First-principles data

crystal, symmetry, case, experiment, method, remark, result
RbGeCl3, Pna21, -, -, r2SCAN+rVV10, -, crystallographic density Dx 2.93 g/cm³; E_compound − E_competing phases 20 meV/atom; atomization energy per atom 3.29 eV/atom
Mg2ZnO3, P21/m, -, -, r2SCAN+rVV10, -, crystallographic density Dx 4.79 g/cm³; atomization energy per atom 4.86 eV/atom
ordered Cs0.5Rb0.5SnI2Br, P21, -, -, r2SCAN+rVV10, -, volume 42.1 Å^3/atom
YZrB4(10-12), P6/mmm, -, -, r²SCAN, -, work function φ 3.50 eV
CuSi2P3, Cc, "neutral Cu monovacancy, μ_Cu at the Cu-rich limit", -, r²SCAN, -, energy of formation 1.42 eV
Sr2P2Se6, P21/c, -, -, HSE06, -, calculated band gap 3.23 eV
KZr2N3, I4/mmm, "neutral N monovacancy, μ_N at the N-rich limit", -, r²SCAN, -, energy of formation 3.77 eV
Zn4(NH2)2ClF5, Pm, -, -, r²SCAN, -, net magnetization 0.00 μB/atom
Ca2YN2, R-3m, -, -, r2SCAN+rVV10, -, crystallographic density Dx 3.31 g/cm³; E_compound − E_competing phases 16 meV/atom; atomization energy per atom 5.03 eV/atom; total density of states (TDOS) at EF 0.14 per eV per atom
marcasite-type NaO2, -, -, "NaO2 (disordered pyrite, Fm-3m): formation enthalpy -259 kJ/mol (298 K)", r2SCAN+rVV10, -, formation enthalpy -0.90 eV/atom
vysotskite (PdS), P42/m, -, formation enthalpy -75 kJ/mol, r²SCAN, -, formation enthalpy -0.47 eV/atom
Li2Mn2O7, C2/c, -, -, HSE06, -, calculated band gap 1.75 eV
WB6O12, R-3, compare: mixture, -, RPBE, -, GGA-RPBE atomic volume 12.00 Å^3/atom; formation energy computed using the RPBE functional -2.168 eV/atom
Y3Ta9O26F, P21/m, -, -, r2SCANh, the magnetic order is undecided, largest atomic magnetic moment 0.13 Bohr magnetons; μ0M 0.02 T
Zn5BeGa2Al10O24, C2, -, -, r²SCAN, -, Young modulus 279 GPa
VNiPt, Ama2, -, -, r²SCAN, -, crystallographic density Dx 13.03 g/cm³; E_compound − E_competing phases 40 meV/atom; atomization energy per atom 5.44 eV/atom; total density of states (TDOS) at EF 0.62 per eV per atom